First-principles data

Ge2Sn3C3 (Pm) was studied in r²SCAN, where its volume equals 18 Å³/atom. Within HSE, La8CuSn2(010) (P-1, No. 2) (6.4 Å film) is found to have a calculated E_g of 0.0 eV. Li incorporated on the Mg sublattice (8-fold site) in Mg5Au3 (P6_3/mcm, No. 193) (1 in 20) was studied in r²SCAN, where its substitution energy E_sub equals 0.0 eV. Pt incorporated on the Ti sublattice in L12 TiIr3 (Pm-3m, No. 221) (1 in 8) was studied in r2SCAN+rVV10, where its substitution energy E_sub equals 3.8 eV. Within r²SCAN, a neutral B interstitial in Mg4Au3Bi (R-3m, No. 166) (32-atom cell) is found to have an average DOS within approximately ±0.4 eV of the Fermi level of 0.263 states/eV per atom. Within PBEsol+DMFT, W6Fe7 (R-3m, No. 166) is found to have a maximum long-time d-shell magnetic moment in the paramagnetic phase of 0.608 μB, a largest instantaneous d-electron local moment of 1.911 μB and a mass enhancement m*/m of 1.605. Within WC, Pb3SnSe3Te(110) (P4mm, No. 99) (9.4 Å film) is found to have an electron affinity of 3.8 eV. Within GGA-PBEsol, La3Rh2CuIn3 (P-62m) is found to have an elastic stiffness constant C33 of 133.0 GPa, an elastic stiffness constant C44 of 45.96 GPa, a polycrystalline Poisson's ratio ν (Hill average) of 0.320, a polycrystalline longitudinal sound velocity of 4.000 km s⁻¹, a polycrystalline transverse sound velocity of 2.059 km s⁻¹ and a θ_D from elastic constants of 243.8 K.